DFT results

We ran r2SCAN+rVV10 on AuSbS3 [C2/m, #12] and found that its net magnetization is 0.00 μB/atom.
We ran r2SCAN on Na3Sc2TiSe6 [P-3m1] (remark: the magnetic order is undecided) and found that its net magnetization is 0.08 μB/atom.
We ran r2SCAN on Ca3ZnO [Pm-3m, #221] and found that its net magnetization is 0.00 μB/atom.
When S2N2 [P21/c, #14] is calculated with HSE06+D3, the net magnetization is 0.00 μB/atom.
We ran r2SCAN+rVV10 on LaCBr [C2/m] and found that its net magnetization is 0.00 μB/atom.
We ran r2SCAN+rVV10 on Bi2IrVTe6 [Pc, #7] and found that its net magnetization is 0.00 μB/atom.
We ran PBEsol on In5Si2 [Cmcm, #63] and found that its net magnetization is 0.00 μB/atom.
We ran r2SCAN on SrCuZnF7 [P42/mmc, #131] and found that its net magnetization is 0.00 μB/atom.
When Ga2GeTe4 [Cm, #8] is calculated with r2SCAN+rVV10, the net magnetization is 0.00 μB/atom.
We ran r2SCAN+rVV10 on TmWO3(PO4) [P212121, #19] (remark: 4f moments left out) and found that its net magnetization is 0.00 μB/atom.
We ran r2SCAN+U on SrCuO2 [P6/mmm] (remark: the magnetic order is undecided) and found that its net magnetization is 0.00 μB/atom.
When CaNi3Se4 [Cmcm, #63] is calculated with r2SCAN, the net magnetization is 0.00 μB/atom.
When CuSc3O5 [Pmn21] is calculated with r2SCAN, the net magnetization is 0.00 μB/atom.
When PtSi2O6 [I4/mmm, #139] is calculated with r2SCAN (remark: the magnetic order is undecided), the net magnetization is 0.00 μB/atom.
When Lu3Co4Tl3 [Cmmm, #65] is calculated with r2SCAN (remark: the magnetic order is undecided), the net magnetization is 0.68 μB/atom.
We ran PBEsol on Ta2Ni8Cu2Zn5Al3 [R3m] and found that its net magnetization is 0.00 μB/atom.